First-principles data

When Cr and Mn on each other's sites in spinel MnCr2S4 (Fd-3m) (charge: 0) is calculated with r²SCAN, the energy to exchange two nearby atoms is 1.44 eV.

When the (010) surface plane of BaCuTe2O7 (Ama2) (top layer Ba, then 2 O) is calculated with r²SCAN, the moment within spheres of topmost atoms (Cu) is 0.67 μB.

When antisite F on the O sublattice (F_O) in Na5Nd4Si4O16F (I-4) (Wyckoff site 8g, x = 0.2, y = 0.77, z = 0.05) is calculated with r²SCAN with HSE06 band edges, the zero phonon line (hole capture at charge -1) is 4.92 eV, the relaxation energy (hole capture at charge -1) is 1.49 eV, the mean phonon energy (hole capture at charge -1) is 73 meV, the lower bound on the Huang Rhys factor (hole capture at charge -1) is 20.3, the classical barrier to nonradiative capture (hole capture at charge -1) is 1.98 eV and the emission peak if radiative (hole capture at charge -1) is 3.43 eV.

When the As self-interstitial (As_i) in CaAs2O6 (P-31m) (at the chemical potential limit most favorable to the defect) is calculated with r²SCAN with HSE06 band edges, the formation energy with Fermi level in mid gap is 4.25 eV.

When the (100) surface plane of CsDyMo2O8 (P2/c) (top layer half a plane of Cs, then O, from the bulk band edges) is calculated with HSE (remark: 4f levels left out), the ionization potential is 6.0 eV.

We ran r²SCAN on Si on Zr's site next to interstitial O in monoclinic ZrO2 (P21/c) and found that its transition level above valence band (+1/0) is 0.63 eV and its transition level above valence band (0/-2) is 1.53 eV.

We ran r²SCAN on the (100) surface plane of Y5Al4 (C2/m) (top layer Y, then Al) and found that its outer atoms move out from slab middle (Y) is -0.14 Å.

When the (101) surface plane of Y5S7 (C2/m) (top layer S, then S, S and Y) is calculated with r²SCAN, the work function is 3.8 eV.

When the (110) surface plane of La2InGe2 (P4/mbm) (top layer half a plane of In, then La) is calculated with r²SCAN, the work function is 3.2 eV.

We ran r²SCAN on a learned potential's paths on Y migration by the vacancy mechanism in YP5 (P21/m) (charge: 3, path: the easiest) and found that its migration barrier is 1.75 eV.

When a missing O atom (v_O) in pyrite-type SnO2 is calculated with r²SCAN with HSE06 band edges (remark: further charges may be stable), the transition level above valence band (+2/+1) is 2.54 eV, the transition level below conduction band (+2/+1) is 0.02 eV, the transition level above valence band (+1/0) is 2.56 eV and the transition level below conduction band (+1/0) is 0.01 eV.

When Zr at the Y position (Zr_Y) in M-type YTaO4 is calculated with r²SCAN with HSE06 band edges, the unpaired electrons (charge +1) is 0.00, the unpaired electrons (charge 0) is 1 and the unpaired electrons (charge -1) is 0.00.

We ran r²SCAN+rVV10 with HSE06 band edges on Si on P's site in black P (Cmce) (in the growth that favours it most) and found that its formation energy with Fermi level at valence band top (charge 0) is 1.23 eV and its formation energy with Fermi level at valence band top (charge -1) is 1.26 eV.

When the (010) surface plane of BaPdSn (P21/c) (top layer Pd, then BaSn) is calculated with r²SCAN, the tensile surface stress averaged over directions is 0.3 N/m.

When the (131) surface of PrCuSn2 (Cmcm) (ending in Cu over Sn) is calculated with r²SCAN, the tensile surface stress averaged over directions is 1.7 N/m.

When antisite Al on the Ga sublattice (Al_Ga) in GaAl3Sb4 (P-43m) (at the chemical potential limit most favorable to the defect) is calculated with r²SCAN+rVV10 with HSE06 band edges, the formation energy with Fermi level at valence band top (charge 0) is 0.00 eV.

When O at the I position (O_I) in Ba3S4I2 (C2/c) (host decomposition products as atomic reservoirs) is calculated with r²SCAN+rVV10 with HSE06 band edges (remark: further charges may be stable), the formation energy with Fermi level in mid gap is 2.41 eV.

When interstitial H (H_i) in stillwellite-type BaBPO5 is calculated with DD-RSH-CAM, the transition level above valence band (+1/-1) is 5.95 eV and the transition level below conduction band (+1/-1) is 4.03 eV.

We ran r²SCAN on the (10-11) surface plane of NdCo12B6 (R-3m) (top layer half a plane of Nd, then 2 Co) (remark: 4f moments left out) and found that its moment within spheres of topmost atoms (Co) is 1.38 μB.

We ran r²SCAN on the (10-11) surface plane of PdVS2 (P-6m2) (top layer S, then V and, on the other side, top layer S, then Pd) and found that its mean surface energy is 1.15 J/m² and its mean tensile surface stress averaged over directions is 1.7 N/m.

When Ti at the Al position (Ti_Al) in corundum (Al2O3) is calculated with r²SCAN, the transition level above valence band (+1/0) is 3.61 eV and the transition level above valence band (0/-1) is 5.53 eV.

We ran r²SCAN on the (103) surface plane of MgAl2 (I41/amd) (top layer MgAl2, then MgAl2, pattern: 1 of 2 that end so) and found that its tensile surface stress averaged over directions is 1.2 N/m.

We ran HSE on a N–Ti defect pair (N_O–Ti_Hf) in zircon-type HfSiO4 and found that its net spin moment (charge -3) is 2 μB.

We ran r²SCAN on the (11-20) surface plane of Y3Mg3Ir2Pd (P-62m) (top layer half a plane of Mg, then 2 Mg) and found that its work function is 3.5 eV.